With MS1, we obtain for a neutral Y-on-vanadium antisite in hexagonal YVN₂ [P6₃/mmc] (simulation box of 32 atoms) a computed occupied-unoccupied gap of 0.000 eV.
Calculations on monoclinic Ga₇P₂Sb₅ [Cm] with DFT (r2SCAN) yield a computed occupied-unoccupied gap of 0.000 eV.
Calculations on In substituting for Cd (site 1 of 3) in Cd3Hg5Se8 [Pm] (1 in 6) with hybrid DFT (HSE06) yield a computed occupied-unoccupied gap of 0.000 eV.
Calculations on Cd5ZnO6 [C2/m] with WC yield a computed occupied-unoccupied gap of 0.000 eV.
Calculations on a neutral P-on-Al antisite (next to 4 P) in orthorhombic GaAl₅P₃Sb₃ [Pmm2] (simulation box of 24 atoms) with DFT (LDA) yield a computed occupied-unoccupied gap of 0.000 eV.
With hybrid DFT (HSE06), we obtain for a substitutional B impurity at the N site (site 2 of 2) in hexagonal Ti₄AlN₃ [P6₃/mmc] (dopant: B, 4.17%) a computed occupied-unoccupied gap of 0.000 eV.
With DD-r2SCANH, we obtain for a neutral In vacancy defect (site 1 of 2) in monoclinic Cu₂In₂SiS₆ [Cc] (simulation box of 44 atoms) a computed occupied-unoccupied gap of 0.000 eV, a total spin moment per cell of 1 μB and a largest on-site spin moment of 0.264 μB.
With DFT (LDA), we obtain for a substitutional vanadium impurity at the P site (site 1 of 5) in monoclinic BeP₂ [C2/c] (1/16 substitution) (remark: doubtful: the moment doesn't fit the electron count, so bands are partly filled on this k-mesh) a computed occupied-unoccupied gap of 0.000 eV.
Calculations on a substitutional Ge impurity at the As site (site 2 of 3) in orthorhombic Al₇As₅Sb₂ [Imm2] (dopant: Ge, 20%) with DFT (r2SCAN) yield a computed occupied-unoccupied gap of 0.000 eV.
With DFT (r2SCAN), we obtain for a substitutional Pd impurity at the Si site in C40 WSi₂ (1/18 substitution) a computed occupied-unoccupied gap of 0.000 eV.
With DFT (r2SCAN), we obtain for a substitutional Se impurity at the Te site (next to 2 Bi, 3 In and 1 Sb) in monoclinic In₂BiSbTe₄ [P2/m] (1/16 substitution) a computed occupied-unoccupied gap of 0.000 eV.
With DFT (r2SCAN), we obtain for a neutral Pb vacancy defect in cubic TiPdPb [F4̄3m] (simulation box of 24 atoms) a computed occupied-unoccupied gap of 0.000 eV.
With DFT-PBEsol, we obtain for rhombohedral In₇As₃Sb₄ [R3m] a computed occupied-unoccupied gap of 0.000 eV.
Calculations on a substitutional Si impurity at the Al site (site 5 of 6) in trigonal ordered In₀.₁₂₅Ga₀.₁₂₅Al₀.₇₅N [P3m1] (dopant: Si, 16.7%) with DSH yield a computed occupied-unoccupied gap of 0.000 eV.
Calculations on a substitutional Ta impurity at the Mg site in wurtz-stannite MgCu₂SiS₄ (1/4 substitution) with DD-r2SCANH yield a computed occupied-unoccupied gap of 1.400 eV, a total spin moment per cell of 1 μB and a largest on-site spin moment of 0.585 μB.
Calculations on HgZn3STe3 [P3m1] with MS0 yield a computed occupied-unoccupied gap of 0.000 eV.
With DFT (r2SCAN), we obtain for monoclinic CaV₂O₅ [P2₁/m] a computed occupied-unoccupied gap of 1.161 eV.
Calculations on a neutral In vacancy (site 6 of 7) in In7NP3As3 [Imm2] (28-atom cell) with hybrid DFT (HSE06) (remark: doubtful: the moment doesn't fit the electron count, so bands are partly filled on this k-mesh) yield a computed occupied-unoccupied gap of 0.000 eV, a total spin moment per cell of 2 μB and a largest on-site spin moment of 0.616 μB.
With DFT (r2SCAN), we obtain for In3Ga2Sb5 [F222] a computed occupied-unoccupied gap of 0.000 eV.
With RS-DDH, we obtain for a substitutional Ba impurity at the Ti site in ilmenite-type NiTiO₃ (1/8 substitution) (remark: not the ground state) a computed occupied-unoccupied gap of 1.098 eV, a total spin moment per cell of 14 μB and a largest on-site spin moment of 1.696 μB.
Calculations on a neutral Sn vacancy defect (site 3 of 3) in trigonal ordered Sn₀.₁₈₇₅Ge₀.₇₅Si₀.₀₆₂₅ [P3m1] (simulation box of 48 atoms) with r2SCAN+D3(BJ)-ATM yield a computed occupied-unoccupied gap of 0.000 eV.
With r2SCAN+D3(BJ), we obtain for a substitutional Bi impurity at the Se site (site 3 of 4) in δ-GaSe (1/24 substitution) a computed occupied-unoccupied gap of 0.000 eV.
Calculations on a substitutional Ni impurity at the Co site in rhombohedral AuCoS₂ [R3̄m] (1/7 substitution) with DFT-PBEsol yield a computed occupied-unoccupied gap of 0.000 eV.
With DFT-PBEsol, we obtain for a substitutional Pb impurity at the Au site in tetragonal K₅AuO₂Te [P4/mmm] (1/4 substitution) a computed occupied-unoccupied gap of 0.469 eV.